{"compound": "CaSn2S4", "space_group": "Ama2", "method": "DFT (r2SCAN)", "formation energy [eV per atom]": -1.00}
{"compound": "KRb5Br6", "space_group": "Cm, no. 8", "method": "DFT-LDA", "formation energy [eV per atom]": -2.09}
{"compound": "NbMoS3Se", "space_group": "P1, no. 1", "method": "rev-vdW-DF2", "volume [Å³ per atom]": 19.0}
{"compound": "Ba2Au4Sn3Sb", "space_group": "C222", "system": "Ca substituting for Ba, 1 in 6", "method": "SG4", "density of states within about 0.4 eV of the Fermi level [states/eV per atom]": 0.431}
{"compound": "Hf2TiSe4Te2", "system": "neutral Te vacancy (VTe) (next to 1 Hf and 2 Ti) in a sheet, 27 atoms per supercell", "method": "DFT (r2SCAN)", "height between the outermost atoms [Å]": 3.498, "mean outward shift of the defect site's first shell of neighbours [Å]": 0.335, "largest shift of a host atom [Å]": 0.375}
{"compound": "FePd2Ni", "space_group": "P2/m, no. 10", "system": "neutral antisite Ni on the Pd sublattice (NiPd) (next to 4 Fe, 2 Ni and 6 Pd), 32-atom cell, chemical potentials of the pure elements", "method": "r²SCAN+rVV10", "remark": "doubtful: it includes the strain energy of another functional's geometry", "formation energy [eV]": -0.01}
{"compound": "LaNiRuGe2", "space_group": "I-4m2", "method": "hybrid DFT (HSE06)", "calculated band gap [eV]": 0.00}
{"compound": "AgNi2AsO6", "space_group": "R3, no. 146", "system": "neutral As self-interstitial (As(i)), 40 atoms per supercell", "method": "DFT (PBEsol)", "remark": "doubtful: the cell isn't fully relaxed", "net spin moment of the cell [μB]": 6.78, "largest spin moment on one atom [μB]": 1.414}
{"compound": "Ta3NbO10", "space_group": "Cm", "method": "DFT (r2SCAN)", "lattice constant a [Å]": 7.687, "lattice constant b [Å]": 7.725, "lattice constant c [Å]": 6.810, "β of the conventional cell [°]": 106.4}
{"compound": "UAsS (100)", "space_group": "I4/mmm, no. 139", "system": "film thickness 3.8 Å", "method": "DFT-LDA", "work function [eV]": 4.71}
{"compound": "CrMnAs", "space_group": "P4/nmm, no. 129", "system": "vanadium replacing Mn, sublattice concentration 1/8", "method": "optPBE-vdW", "remark": "doubtful: it includes the strain energy of another functional's geometry", "substitution energy [eV]": -0.32}
{"compound": "TiRuRhIn", "space_group": "F-43m, no. 216", "system": "neutral antisite Ti on the In sublattice (TiIn), 32 atoms per supercell", "method": "DFT (r2SCAN)", "mean outward shift of the defect site's first shell of neighbours [Å]": -0.097, "largest shift of a host atom [Å]": 0.117}
{"compound": "LaPd2Au", "space_group": "Pmma, no. 51", "method": "r²SCAN+SOC", "density of states within about 0.2 eV of the Fermi level [states/eV per atom]": 0.283}
{"compound": "Rh2NiGa3", "space_group": "P4/mmm, no. 123", "system": "neutral Rh vacancy (VRh), 24 atoms per supercell", "method": "WC", "density of states within about 0.4 eV of the Fermi level [states/eV per atom]": 0.460}
{"compound": "Ca3Zn2Ge4", "space_group": "C2/m", "system": "(010) surface, 8.4 Å film", "method": "vdW-DF3-opt1", "work function [eV]": 3.58}
{"compound": "Sn3SeTe2", "space_group": "P-3m1, no. 164", "system": "As replacing Se (AsSe), sublattice concentration 1/4", "method": "DFT (PBEsol)", "calculated gap between filled and empty levels [eV]": 0.000}